r2SCAN with HSE06 band edges gives a native N interstitial in In2AlN3 in Cmc21, No. 36 (in equilibrium with the phases into which the crystal would decompose) a defect formation energy ΔH_D,q (q = +3, E_F = E_V) of 1.81 eV, a defect formation energy ΔH_D,q (q = +2, E_F = E_V) of 1.60 eV, a defect formation energy ΔH_D,q (q = +1, E_F = E_V) of 2.18 eV, a defect formation energy ΔH_D,q (q = 0, E_F = E_V) of 4.12 eV and a defect formation energy ΔH_D,q (q = -1, E_F = E_V) of 6.53 eV.
r²SCAN predicts that a (001)-oriented surface of NdNiGe3 in Cmmm, No. 65 (NiGe2 termination above NdGe and, on the other side, NdGe termination above NiGe2) has an average surface energy of 1.40 J m⁻² and a mean direction-averaged surface stress (tensile positive) of 1.5 N/m.
r²SCAN predicts that the (010) surface of SrAl2S4 in Cccm (ending in half a plane of Sr over S, from the bulk band edges) has an ionization potential (IP) of 4.72 eV.
r2SCAN+rVV10 with HSE06 band edges gives a native N interstitial in h-BN in P63/mmc, No. 194 a charge-state transition level (1+/0) referenced to the VBM of 0.59 eV, a charge-state transition level (1+/0) under the CBM of 4.93 eV, a charge-state transition level (0/1-) referenced to the VBM of 2.11 eV, a charge-state transition level (0/1-) under the CBM of 3.41 eV, a charge-state transition level (1-/3-) referenced to the VBM of 3.58 eV and a charge-state transition level (1-/3-) under the CBM of 1.94 eV.
r²SCAN predicts that a self-trapped hole (STH) in CdBeS2 in I-42d, No. 122 (remark: no self-trapped carrier was found) has an energy gain of the trapped state over the delocalized state of 0.00 eV.
r2SCAN with HSE06 band edges predicts that Se on the P site in alpha-FeP4 (site 4e at 0.07 0.72 0.86) (remark: further charges may be stable) has a charge-state transition level (1+/0) referenced to the VBM of 1.92 eV and a charge-state transition level (1+/0) under the CBM of 0.12 eV.
r2SCAN+rVV10 gives a (0001)-oriented surface of rhombohedral Bi (Bi termination above Bi) an outward shift δz of outer Bi atoms with respect to mid-slab of 0.07 Å.
r²SCAN predicts that a (010)-oriented surface of Sc2TaRu3 in Cmmm, No. 65 (Sc termination above Ru) has an outward shift δz of outer Sc atoms with respect to mid-slab of 0.00 Å.
r2SCAN with HSE06 band edges gives Mg on the Sc site in monoclinic wolframite ScNbO4 (remark: further charges may be stable) a number of unpaired electrons per defect of charge +3 of 0.00, a number of unpaired electrons per defect of charge 0 of 1 and a number of unpaired electrons per defect of charge -1 of 0.00.
r²SCAN predicts that the (110) surface of GdV2Al20 in Fd-3m (ending in GdVAl5 over 5 Al and, on the other side, ending in 5 Al over 2 Al) has an average surface energy of 1.30 J m⁻² and a mean direction-averaged surface stress (tensile positive) of 1.4 N/m.
r2SCAN+rVV10 with HSE06 band edges predicts that Cl vacancy in NbSe2Cl2 in P-1 (site 2i at 0.42 0.85 0.22, in the growth that favours it most) has a defect formation energy ΔH_D,q (q = +1, E_F = E_V) of 0.83 eV, a defect formation energy ΔH_D,q (q = 0, E_F = E_V) of 1.72 eV and a defect formation energy ΔH_D,q (q = -1, E_F = E_V) of 2.77 eV.
r²SCAN gives a (110)-oriented surface of Sr2Ru3O8 in C2/m, No. 12 (O termination above O and Sr, from the bulk band edges) an ionization potential (IP) of 3.82 eV.